Calculated properties

When a neutral Ti vacancy (V_Ti) in ordered Zr0.75Ti0.25As (P3m1, no. 156) (32-atom supercell, referenced to the pure elements) is calculated with MACE-MPA-0 (machine-learned potential), the formation energy E_f is 1.99 eV.
When Li2PdI6 (P-31m, no. 162) is calculated with SCAN, the directionally averaged hole effective mass (harmonic mean) is 0.686 m_e.
We ran HSE06 on the Ta2Mo3(0001) surface (R-3m, no. 166) (9.3 Å slab) and found that its calculated energy band gap is 0.00 eV.
We ran HSE06 on Si incorporated on the As sublattice (Si_As) in ZrPt5As (P4/mmm, no. 123) (on 1 of 4 sublattice sites) and found that its substitution energy is -1.61 eV.